Computed values

Y at the Au position in cubic Au3Cu (Pm-3m) (1 in 24) was studied in vdW-DF3-opt1, where its density of states within about 0.4 eV of the Fermi level equals 0.322 states/eV per atom. Te substituting for Se (site 2 of 5) in TaSn4Se10 (P-3m1) (1 in 30) was studied in r2SCAN+D3(BJ) (remark: doubtful), where its density of states within about 0.4 eV of the Fermi level equals 0.197 states/eV per atom. Zr at the W position (site 1 of 3) in tetragonal ordered Ta0.5Nb0.5W2Mo (P-4m2) (6.25% Zr) was studied in HISS, where its density of states within about 0.4 eV of the Fermi level equals 0.381 states/eV per atom. Within vdW-DF3-opt2, a neutral vacant Nb site in tetragonal ZrNbGa (P4/nmm) (24-atom cell) is found to have a density of states within about 0.4 eV of the Fermi level of 0.862 states/eV per atom. Ir at the Co position (site 2 of 4) in rhombohedral ScHf2NbCo8 (R3m) (1 in 24) was studied in DFT (r2SCAN), where its density of states within about 0.4 eV of the Fermi level equals 1.230 states/eV per atom. A neutral vacant Ca site in hexagonal CaNi5 (P6/mmm) (36-atom cell) was studied in r2SCAN+rVV10, where its density of states within about 0.4 eV of the Fermi level equals 1.045 states/eV per atom, its spin polarisation near the Fermi level equals -68.92 %, its net spin moment of the cell equals 17.34 μB and its largest spin moment on one atom equals 0.768 μB. Within hybrid DFT (HSE06), Ta substituting for Nb in ZrNbRuC (P-6m2) (1 in 8) is found to have a density of states within about 0.4 eV of the Fermi level of 0.490 states/eV per atom. A neutral Ge vacancy (site 3 of 3) in Ge5Si2C (Cmm2) (32-atom cell) was studied in optPBE-vdW, where its density of states within about 0.4 eV of the Fermi level equals 0.253 states/eV per atom. Zr4Ti3N7 (P-1) was studied in DFT (PBEsol), where its density of states within about 0.4 eV of the Fermi level equals 0.370 states/eV per atom. Within AM05, orthorhombic ZrNbTa2SiGe (Imm2) is found to have a density of states within about 0.4 eV of the Fermi level of 0.466 states/eV per atom. Ga at the Zn position in tetragonal Mg5Zn4 (I4/mmm) (1 in 12) was studied in DFT (r2SCAN), where its density of states within about 0.4 eV of the Fermi level equals 0.316 states/eV per atom. Within hybrid DFT (HSE06), a neutral Ru-on-Li antisite in monoclinic LiCa2RuO6 (P21/c) (40-atom cell) is found to have a density of states within about 0.4 eV of the Fermi level of 0.008 states/eV per atom, a net spin moment of the cell of 11 μB and a largest spin moment on one atom of 1.756 μB. rhombohedral Zr2Mo2C3 (R3m) was studied in OFR2, where its density of states within about 0.4 eV of the Fermi level equals 0.551 states/eV per atom. Au4CuGa2 (Pbam) was studied in DFT (r2SCAN), where its density of states within about 0.4 eV of the Fermi level equals 0.287 states/eV per atom. Within r2SCAN+rVV10, a neutral vacant Fe site in hexagonal NbFeB4 (P6/mmm) (24-atom cell) is found to have a density of states within about 0.4 eV of the Fermi level of 0.316 states/eV per atom. Within SOGGA, monoclinic Ni2AuCuPb4 (P2/m) is found to have a density of states within about 0.4 eV of the Fermi level of 0.554 states/eV per atom. orthorhombic RuNiCu2Al4 (Amm2) was studied in DFT (r2SCAN), where its density of states within about 0.4 eV of the Fermi level equals 0.296 states/eV per atom. orthorhombic Mn2PdAu3 (Cmmm) was studied in DFT (PBEsol), where its density of states within about 0.4 eV of the Fermi level equals 0.518 states/eV per atom and its largest spin moment on one atom equals 3.979 μB. A neutral Ga-on-Fe antisite (14-fold site) in tetragonal Fe8Ga (I4/mmm) (27-atom cell) was studied in HISS, where its density of states within about 0.4 eV of the Fermi level equals 0.308 states/eV per atom, its spin polarisation near the Fermi level equals -26.14 %, its net spin moment of the cell equals 64.66 μB and its largest spin moment on one atom equals 3.082 μB. Within DFT (r2SCAN), a neutral vacant Sc site (8-fold site) in tetragonal Sc3Cu2Al (P4/mmm) (24-atom cell) is found to have a density of states within about 0.4 eV of the Fermi level of 0.638 states/eV per atom. A neutral Ag-on-Pt antisite (4-fold site) in tetragonal Sr2Pt3AgSn4 (P-4m2) (30-atom cell) was studied in r2SCAN+D3(BJ), where its density of states within about 0.4 eV of the Fermi level equals 0.402 states/eV per atom. Within DFT (PBEsol), Pd substituting for Ru in RuIr3 (I4/mmm) (1 in 8) is found to have a density of states within about 0.4 eV of the Fermi level of 0.887 states/eV per atom. Al at the Co position in tetragonal IrCo2Ni (P4/mmm) (1 in 16) was studied in DFT (r2SCAN), where its density of states within about 0.4 eV of the Fermi level equals 0.830 states/eV per atom, its spin polarisation near the Fermi level equals -43.92 %, its net spin moment of the cell equals 41.78 μB and its largest spin moment on one atom equals 2.131 μB. Within hybrid DFT (HSE06), a neutral Al-on-Ti antisite (15-fold site) in orthorhombic Ti3AlO (Cmcm) (30-atom cell) is found to have a density of states within about 0.4 eV of the Fermi level of 0.412 states/eV per atom.